First-principles data

Calculations on V_Si⁰ (next to 9 Mo and 1 Ni) in Mo₉NiSi₆ (molybdenum nickel silicide) (space group #5) (relative to the pure elements, supercell of 32 atoms) with r²SCAN+SOC (remark: doubtful: it includes the strain energy of another functional's geometry) yield a formation energy of 3.11 eV.
With DFT-PBEsol, we obtain for a (10-10) film of Cs2CaCdI6 (about 7 Å thick, with Cl for the outermost I) a mean distance to the closest neighbouring atom of 3.010 Å, a separation of the outermost nuclei along the surface normal of 3.838 Å and a dNN between a substituted site and the rest of the film of 2.590 Å.
Calculations on a neutral Zn vacancy (site 2 of 2) in MnZn2O3 (space group Cc) (36-atom cell, from the pure elements) with r²SCAN+rVV10 yield a formation energy of 3.52 eV.
With optPBE-vdW, we obtain for Ge_As in AlAsIn₃Sb₃ (space group #38) (substitution level 1/4) a ΔE_sub of 0.93 eV.
With DFT-PBEsol, we obtain for AsMn₈P₂Sb₅ (space group #8) a volumetric mass density of 7.937 g cm⁻³, a mean distance to the closest neighbouring atom of 2.378 Å, a lattice parameter along the a axis of 11.48 Å, a lattice parameter b of 6.940 Å, a lattice parameter c of 8.459 Å and a β (conventional cell) of 132.6 degrees.
Calculations on Si_Al in intermetallic TiMo₅Al₂ (space group #115) (substitution level 1/8) with vdW-DF2 yield a density of electronic states g(E) within roughly 0.4 eV on either side of the Fermi level of 0.624 states/eV per atom.
Calculations on Br substituting for Te in Pt2Se3Te (space group P2/m) (1 in 4) with DFT-HSE06 yield a density of electronic states g(E) within roughly 0.4 eV on either side of the Fermi level of 0.251 states/eV per atom.
With r²SCAN+rVV10, we obtain for Cd substituting for In in Zn2In3AlO8 (space group R-3m) (1 in 6) (remark: doubtful: it includes the strain energy of another functional's geometry) a ΔE_sub of 3.13 eV.
Calculations on the (0001) surface of PuCl₃ (plutonium trichloride) (space group #176) (d_slab = 10.4 Å) with DFT-PBEsol yield a mean distance to the closest neighbouring atom of 2.733 Å, a separation of the film's two opposite outermost atomic planes of 8.702 Å and a shortest nearest-neighbor distance of 2.663 Å.
Calculations on intermetallic HfZr₇Au₈In₄ (space group #38) with DFT-PBEsol yield a bulk modulus B0 of 141 GPa.
Calculations on Lu substituting for Mg in geikielite (MgTiO3) (space group R-3) (1 in 8) with DFT-r2SCAN (remark: doubtful) yield a ΔE_sub of -0.80 eV.
With mBEEF, we obtain for V_Ba⁰ in BaAgO₂ (barium silver oxide) (space group #123) (relative to the pure elements, supercell of 32 atoms) (remark: doubtful: it includes the strain energy of another functional's geometry) a formation energy of 7.47 eV.
Calculations on the (112̄0) surface of Mo₂AlC (molybdenum aluminum carbide) (space group #160) (d_slab = 4.5 Å) with DFT-HSE06 yield a density of electronic states g(E) within roughly 0.2 eV on either side of the Fermi level of 0.397 states/eV per atom.
Calculations on P_C (site 6 of 6) in C₃GeSi (space group #8) (substitution level 1/18) with rSCAN (remark: doubtful: it includes the strain energy of another functional's geometry) yield a ΔE_sub of -0.67 eV.
With rMS-RPBEl, we obtain for HgPb₈Se₈Te₂Zn (space group #38) (remark: doubtful: it includes the strain energy of another functional's geometry) a ΔEf of -0.34 eV atom⁻¹.
With DFT-PBEsol, we obtain for intermetallic Ag₂CuAl (space group #99) a lowest q = 0 optical phonon frequency ν_opt (minus sign if imaginary) of 103.9 1/cm.
With DFT-r2SCAN, we obtain for V_Ag⁰ in intermetallic Mg₄Ag₃ (space group #148) (supercell of 28 atoms, under silver-rich conditions) a formation energy of 0.81 eV.
With DFT-PBEsol, we obtain for Al₅AsPSb₃(010) (space group #44) (d_slab = 6.3 Å) (remark: doubtful) a workfunction of 4.91 eV.
With DFT-PBEsol, we obtain for a (010) thin film of Ba₄Ag₂N (barium silver nitride) (≈12-Å-thick layer with the outermost Ba substituted by Pb, indices in the ordered crystal's lattice basis) a density of electronic states g(E) within roughly 0.2 eV on either side of the Fermi level of 0.720 states/eV per atom.
Calculations on Pt_Co (site 2 of 6) in intermetallic Co₆Pd (space group #164) (Pt doping level: 8.33%) with HSEsol yield a density of electronic states g(E) within roughly 0.4 eV on either side of the Fermi level of 0.268 states/eV per atom, a spin polarisation of the electronic states near the Fermi level of -16.48 %, a total spin moment ms of the cell of 23.15 μ_B and a largest atomic spin magnetic moment of 2.299 μ_B.
Calculations on Mg₆S₅Se(010) (space group #12) (d_slab = 11.1 Å) with DFT-HSE06 yield an ionization potential (IP) of 5.67 eV.
With EV93, we obtain for a (10-10) film of Mn2AlO6 (about 8 Å thick (on the ordered crystal's own axes), with Fe for the outermost Mn) a density of electronic states g(E) within roughly 0.2 eV on either side of the Fermi level of 0.449 states/eV per atom, a spin polarisation of the electronic states near the Fermi level of 76.01 % and a largest atomic spin magnetic moment of 2.546 μ_B.
With r²SCAN+rVV10, we obtain for V_Sb⁰ in C₂SbSc₃ (space group #194) (relative to the pure elements, supercell of 36 atoms) a formation energy of 1.27 eV.
Calculations on a neutral O interstitial in YAlGe2O7 (space group C2) (33-atom cell) with GW (G0W0@r²SCAN) yield a calculated max. energy gap near EF of 5.541 eV and a calculated energy of the lowest unoccupied state relative to the highest occupied state of 5.541 eV.
Calculations on the (110) surface of Nb5W4 (space group I4/mmm) (13.7 Å film) with DFT-r2SCAN yield a surface formation energy of 2.68 J/m^2.
With DFT-HSE06, we obtain for Cu_Pd in ZrPdSi (zirconium palladium silicide) (space group #62) (Cu doping level: 12.5%) a calculated energy of the lowest unoccupied state relative to the highest occupied state of 0.000 eV.
With DFT-r2SCAN, we obtain for the (110) surface of RbAg₃Te₂ (rubidium silver telluride) (space group #12) (d_slab = 8.7 Å) an EA of 2.80 eV.
Calculations on intermetallic V₂Ir₃Zn(101) (space group #123) (d_slab = 10.7 Å) with r²SCAN+SOC yield a workfunction of 4.40 eV.
Calculations on intermetallic Pd₂Au₈Ag(110) (space group #12) (d_slab = 7.8 Å) with DFT-r2SCAN yield a calculated electronic band gap of 0.00 eV.
With DFT-r2SCAN, we obtain for CsKS (cesium potassium sulfide) (space group #129) a lattice parameter along the a axis of 5.123 Å and a lattice parameter c of 8.241 Å.
With PET-OMAD-S (machine-learned potential), we obtain for intermetallic TaNb₃Ga₂ (space group #38) a G_VRH of 57.06 GPa, an E_Hill of 152.8 GPa, a highest Gamma-point phonon wavenumber of the calculated cell of 227.2 1/cm, a mixing energy relative to Nb₂Ga and Ta₂Ga in the I4/mmm structure of -2.341 meV/atom, a Poisson's ratio from the Hill-averaged bulk and shear moduli of 0.339 and a polycrystalline longitudinal elastic wave velocity vl of 4.874 km/s.
Calculations on a neutral B interstitial in CsCl-type CaPd (space group Pm-3m) (32-atom cell, Ca-rich) with vdW-DF-cx (remark: doubtful: it includes the strain energy of another functional's geometry) yield a formation energy of 1.39 eV.